Calculated properties

Task: estimate the MACE-MPA-0 (machine-learned potential) result for Cr₆HfP₄ (P-6m2).
Answer: bulk modulus 173 GPa

Q: What does r2SCAN give for HgNi₇ (Fm-3m) (remark: doubtful)?
A: The bulk modulus is 190 GPa.

Q: What does SevenNet-l3i5 (machine-learned potential) give for ScMnGe (P4/nmm)?
A: The bulk modulus is 93 GPa.

Task: estimate the SevenNet-0 (machine-learned potential) result for FeMoHf (Imma).
Answer: bulk modulus 162 GPa

Q: What does PET-OMat-S (machine-learned potential) give for Au₈Fe₂Nb (C2/m)?
A: The bulk modulus is 139 GPa.

Task: estimate the BEEF-vdW result for Al7PAs4Sb2 (R3m).
Answer: bulk modulus 62 GPa

Q: What does PBEsol give for lanthanum orthoarsenate (I4₁/amd) (with the lattice vectors of LaVO₄)?
A: The bulk modulus is 112 GPa.

Q: What does r2SCAN give for PbTi₄SiN₂ (P-6m2)?
A: The bulk modulus is 158 GPa.